Calculated properties

compound & symmetry & case & theory & remark & result \\
\hline
clean Ru(0001) surface & - & band of the bend of CH bonded to two C and Ru (mixed with the C-C stretch of CH bonded to two C and Ru; the 2nd highest in wavenumber of 7 such; 2 modes per cell) at the reacting site after the step RuCp2 → Ru(C5H5)* + C5H5*, in-plane cell area of 1.0 nm² & r2SCAN+rVV10 & such values missed their lab check in r2SCAN+rVV10; the product may have lower forms & intensity-weighted ⟨ν̃_harm⟩ 1367 cm^-1; ν̃_harm with H replaced by ²H 1247 cm^-1 \\
gaseous V(N(CH3)2)3Cl & - & - & ωB97M-V//ωB97X-D3(BJ) & - & 2S + 1 of the lowest-energy spin state 2 \\
solid PdCl2 & Pnnm & etch reaction PdCl2(s) + H2O(g) → PdCl(OH)(g) + HCl(g) & r2SCAN+rVV10 & another spin state is close in energy & energy of the overall reaction per atom removed 3.79 eV \\
Al(CH3)F on the Al-terminated (110) surface of D0₂₃ ZrAl3 & - & - & r2SCAN+rVV10//rev-vdW-DF2 & the same calculation in rev-vdW-DF2 missed its lab check & formation energy (reference phases: Al(s), CH4(g), HF(g), H2(g)) -1.99 eV \\
glassy MgAl2O4 & - & one He atom, at one cell's bottleneck, in a ring of 4 Al and 4 O atoms, centred 1.67 Å from the nearest atom of the undisturbed glass, closest contact He to Al 2.00 Å, at the transition state & r2SCAN+rVV10 & a learned potential made the glass; bonds of the glass change & guest harm. vib. freq. (highest, glass fixed) 830 cm^-1; 2nd highest harmonic frequency of the guest (host atoms fixed) 690 cm^-1 \\
gas-phase reaction NbCl5(NCMe) → NbCl5 + MeCN & - & NCMe: acetonitrile & a collision-limit estimate on ωB97M(2)//PBE0-D3(BJ) & not checked against measurements & log10 of an upper bound on the high-pressure rate constant in s⁻¹ at 200 °C 9.3; log10 of an upper bound on the high-pressure rate constant in s⁻¹ at 300 °C 10.7; log10 of an upper bound on the high-pressure rate constant in s⁻¹ at 400 °C 11.7 \\
vacant O site with NH introduced, near the interface of amorphous HfO2 on amorphous In2O3 & - & 1.3 angstroms inside the In2O3 (amorphous) from interface 1 & HSE & one site in one model; the glass itself may hold the carrier; the passivant doesn't stay bonded at the defect; the defect moves or rebonds away from this site; includes a wider rearrangement of the stack; an unsure charge correction; its depth differs with its charge; this method missed its lab check & defect level (+6/+5) above E_V of a-In2O3 1.73 eV \\
amorphous SiO2 with 1.4 free OH groups per square nanometre & - & ligand transfer O* + SOBr2 → O-SOBr* + Br*, which hands Br to a top Si atom (originally bonded to 4 O), surface area of 1.45 nm² per cell & HSE06-D3(BJ)//r2SCAN+rVV10 & not checked against measurements; one patch of a glass that a learned potential made; the site is in a strained three-membered ring; the surface is metastable, as it has a lower form & pre-reaction adsorption energy, negative for a bound state -0.92 eV; reaction energy ΔE_r from the isolated reactants to the product -1.22 eV \\
interstitial O near the interface of amorphous Al2O3 on amorphous In3GaZn2O8 & - & 5.6 Å into the amorphous Al2O3 from interface 1, bonded to 1 Al + 1 O at charge 0, bonded to 3 Al at charge -2 & TASK & one site in one model; the same calculation in HSE06 missed its lab check & defect level (0/-2) above E_V of a-In3GaZn2O8 0.88 eV \\
Rh(111) surface bearing a layer of atomic O & - & O coverage of 14.2 atoms/nm² & rev-vdW-DF2 & this method missed its lab check on pure metals & mean E_ads per O from H2O(g) with release of H2(g), negative for exothermic adsorption 0.87 eV \\
3C-SiC & - & Co(i), q = +1, 2 unpaired spins & r2SCAN + T-matrix & not checked against measurements; the defect's scattering is probably a little low; a charged defect's resonance can depend on the cell's size; leaves out scattering by the defect's spin or reorientation & lowest phonon scattering resonance frequency (sharp or broad) from phase-shift analysis 4.0 THz \\
the reactant complex of the gas-phase protolysis Al(C2H5)3 + PH3 → Al(C2H5)2(PH2) + C2H6 & - & singlet & PW6B95-D3(BJ)//ωB97X-D3(BJ) & not checked against measurements & ΔH(298 K) relative to separated reactants -47.3 kJ mol⁻¹ \\
near-interfacial B_i defect in an a-Al2O3/a-InGa3Zn2O8 stack & - & 1.4 Å into the amorphous InGa3Zn2O8 from interface 2, bonded to 4 O at charge +3, bonded to 1 Ga + 2 O at charge +1 & TASK & one site in one model; includes a wider rearrangement of the stack; the defect moves or rebonds away from this site; not converged with the cell's size; an unsure charge correction; its depth differs with its charge; the same calculation in HSE06 missed its lab check & disproportionation energy U_eff for 2 D^q → D^(q+1) + D^(q−1), q = +2 -3.85 eV \\
hafnon (HfSiO4) & - & N(O)–F(O), charge +1, spin 1/2, about Cs symmetry, nucleus: O with 1 Si at 1.63 Å and 2 Hf at 2.11 to 2.29 Å, 2.76 Å from the atom with the most spin, mean of 2 alike & r2SCAN on HSE06 geometries & the sign means little, as η is near 1 & C_Q(¹⁷O) -2.57 MHz \\
reaction Cu(iPr-amd)* → Cu* + iPr-amd* on Al-terminated θ-CuAl2(001) precovered with 16.4 H per nm² & - & 1.83 nm² cell, iPr-amd: N,N'-diisopropylacetamidinate & harmonic transition-state theory on rev-vdW-DF2 & this method missed its lab check on clean surfaces' barriers; the surface itself rearranges; the layer rearranges into a higher form than its reference, and a lower one may exist; may include a further rebuilding of the surface; the barrier may be far too high, as the top wasn't joined to the reactant; any barrier to entering the layer is left out; no saddle, as the path falls straight to the products; may be too fast, as any rise to the separated fragments isn't counted & log₁₀ of the reaction probability per gas-surface collision at 300 °C, without blocking by the layer 0.0 \\
fluorinated bixbyite In2O3(111) with 3.4 F/nm² & - & reaction InI3* → In vacancy + InI3(g) at a top In atom (originally bonded to 3 O and 3 F), surface area of 1.78 nm² per cell & RPBE//r2SCAN+rVV10 & not checked against measurements; a state may be metastable & desorption energy of the volatile etch product 1.62 eV \\
amorphous HfO2 bearing 6.7 OH groups per square nanometer & - & C atom (in a molecule with no bond to the surface; bonded to 2 H and 2 C; one of 2 alike) of intact adsorbed Ru(EtCp)2, surface coverage 0.84 nm⁻² & r2SCAN ΔSCF on r2SCAN+rVV10 geometries & its lab check passed, but had no case like this; one small patch, and a learned potential made the glass & BE(C 1s) relative to E_vac of the surface prior to adsorption (single-line experimental calibration) 289.69 eV \\
gaseous Pt(OH)(dmap) & - & name: (1-dimethylamino-2-propoxo)(hydroxo)platinum & PBE0-D3(BJ)//ωB97X-D3(BJ) & not checked against measurements & vertical ionization potential 7.55 eV; adiabatic IP 7.04 eV; EA_v 0.25 eV; adiabatic electron affinity EA_ad 0.98 eV \\
interstitial H near the interface of HfSiO4 on Si(001) & - & 3.7 Å into the Si from interface 1, the upper (001) face of Si against HfSiO4, bonded to 2 Si at charge +1, bonded to 1 Si at charge -1, Fermi level at the VBM of Si, against H2 molecules & HSE & one site in one model; its depth differs with its charge; not checked against measurements & formation energy of the +1 charge state 0.80 eV; formation energy of the -1 charge state 1.48 eV \\
amorphous indium gallium zinc oxide with an atomic ratio of In:Ga:Zn = 1:4:1 & - & Ga atom (bonded to 4 O; 3.92 Å from the defect) at interstitial H (charge -1; as a hydroxyl; nearest metals Zn at 2.7 Å, In at 2.7 Å, In at 3.1 Å, Zn at 3.2 Å and Ga at 3.3 Å) & HSE06 on r2SCAN geometries & such values missed their lab check; a learned potential made the glass; metals trap two of the electrons, and in HSE06 such forms are almost never as stable as charge +1 & gallium-71 quadrupolar coupling C_Q 13.4 MHz \\
amorphous indium gallium zinc oxide with an atomic ratio of In:Ga:Zn = 2:1:3 & - & Zn atom (bonded to 4 O; to 5 O without the defect; 2.17 Å from the defect) at an O vacancy with one H 3.7 Å away (charge +1; as H on metal; the missing O was bonded to 3 In and 2 Zn; the metals nearest to the vacant site are Zn at 2.2 Å, In at 2.2 Å, In at 2.3 Å, In at 2.5 Å and Zn at 2.5 Å) & LAK on r2SCAN geometries & such values missed their lab check; a learned potential made the glass & ⁶⁷Zn quadrupole coupling constant (C_Q) 39.1 MHz \\
Zr-substituted 2H-WS2 (P63/mmc, 4.17% of W replaced, N_Zr = 7.7×10²⁰ cm⁻³) & - & layered bulk, neutral dopants in a periodic supercell, undoped r2SCAN+rVV10 lattice parameters, without SOC & TASK on r2SCAN+rVV10 geometries & not checked against measurements; its carriers just fill a band of the ordered array, and might be free in a random alloy & computed doping-induced band gap change between the host-like band edges -0.117 eV \\
a-GaZnO (Ga:Zn = 1:5) & - & Zn atom (bonded to 5 O; to 4 O without the defect; 2.51 Å from the defect) at interstitial H (charge +1; as a hydroxyl; nearest metals Zn at 2.4 Å, Zn at 2.4 Å, Zn at 2.5 Å, Zn at 2.5 Å and Zn at 2.7 Å) & HSE06 on r2SCAN geometries & such values missed their lab check; a learned potential made the glass & ⁶⁷Zn quadrupole coupling constant (C_Q) -20.8 MHz \\
wurtzite-type GaN with magnesium substituted on 16.7% and hafnium on 16.7% of the cation sites & - & (0001) growth plane, 0% biaxial strain, one quasi-random Ga32Mg8Hf8N48 simulation cell, free of domain walls & LDA & the same calculation in r2SCAN+rVV10 missed its lab check & d33,f along the film normal 6.87 pm/V \\
freestanding (111)-oriented monoclinic Hf0.5Zr0.5O2 (P21/c) thin film with a thickness of 5 cation layers & - & Hf and Zr ordered in alternating planes, 4 × (O → 2 F) per face per 49 Å² surface cell & one-shot HSE06 on r2SCAN+rVV10 orbitals and geometries & this method missed its lab check; the k-mesh can miss a band edge & IP (bulk VBM, average of both sides) 10.58 eV \\
the aqueous cleavage of the Si-O bond of Si(OH)3-OB(OH)2 (a cluster model of borosilicate glass) by two HF & - & 3 further explicit waters, etchant at 1 mol/L, its parts already together, an alternative to the lowest path found, associative path & PBE0-D3(BJ)/SMD//B3LYP-D4 & this method missed its lab check & ΔG‡ at 25 °C (maximum rise in G from the reactants or any prior minimum) 61.5 kJ mol⁻¹ \\
wurtzite Al0.67Sc0.33N(0001) capacitor with short-circuited Pd(001) electrodes & - & 8 cation planes, zigzag-chain ordered alloy of the minority cation, fcc Pd clamped to the film's in-plane lattice parameter, abrupt single-domain supercell, at the interface facing the tail of P & r2SCAN+rVV10 & not checked against measurements; the electrode is strained by up to 6.7%; an electrode reconstructed & film–electrode spacing, measured from the outermost cations to the first electrode plane 2.42 angstrom; electrode rumpling (first atomic layer) 0.57 angstrom; Bader charge per unit area of the electrode half nearer the interface 0.86 e/nm²; mean Bader charge on the outermost nitrogen atoms of the film -1.86 e; maximum vertical offset Δz of the film's N from its outermost cations (positive toward the electrode) 0.67 angstrom \\
amorphous indium gallium zinc oxide with an atomic ratio of In:Ga:Zn = 3:1:1 & - & In atom (with a share of the trapped electrons; neighbours O at 2.12, 2.16, 2.31 and 2.39 Å; nearest metal Zn at 3.13 Å; 1.86 Å from the defect) at an O vacancy (charge 0; the missing O was bonded to 4 In; nearest metals In at 1.9 Å, In at 2.3 Å, In at 2.6 Å, In at 2.6 Å and In at 2.8 Å) & LAK ΔSCF on r2SCAN geometries & not checked against measurements; a learned potential made the glass; it may ionize in a larger cell & ΔBE(In 3d) relative to the In mean in the defect-free film -0.60 eV \\
wurtzite-type GaN with magnesium substituted on 8.33% and hafnium on 8.33% of the cation sites & - & (0001) epitaxial film, biaxial strain of 0%, alloy modelled by one Ga40Mg4Hf4N48 SQS, spatially uniform P reversal passing through hexagonal BN-like layers & r2SCAN+rVV10 & - & mean anion travel with respect to the cation sublattice 1.239 angstrom; Z* of an anion averaged over its travel -2.99 e \\
initially bare Si(111), with adatoms and rest atoms (2×2), after adsorbing 7.8 HCl per nm² & - & removal of one surface atom as SiCl2(g), 1.53 nm² cell & r2SCAN+rVV10 & not checked against measurements; a rebuilt layer, which a real surface needn't reach; an upper bound & lowest-energy removal cost among the sites examined, any ligands taken off the surface 1.74 eV \\
Al-site Zn near the a-Al2O3/a-InGaZnO4 interface & - & within a-Al2O3, 4.9 Å beyond interface 2, first shell of 5 O & HSE & one site in one model; shallow levels aren't counted & stable charge state at the a-InGaZnO4 VBM 1 e; most stable charge state when E_F lies at the CBM of a-InGaZnO4 -1 e \\
amorphous In-Zn oxide (In:Zn = 1:3) & - & Zn atom (bonded to 4 O; 2.41 Å from the defect) at interstitial H (charge +1; as a hydroxyl; nearest metals Zn at 2.3 Å, Zn at 2.4 Å, In at 2.7 Å, Zn at 2.9 Å and Zn at 3.2 Å) & HSE06 on r2SCAN geometries & such values missed their lab check; a learned potential made the glass; includes a lasting rearrangement of the glass & ⁶⁷Zn quadrupole coupling constant (C_Q) 26.6 MHz \\